Simulation summary

C₈H₇ClO₂Ru (P1̄), (001) biaxial strain, ε = +1%
functional: rVV10
remark: doubtful: the cell isn't fully relaxed
cell volume per atom: 12 Å³/atom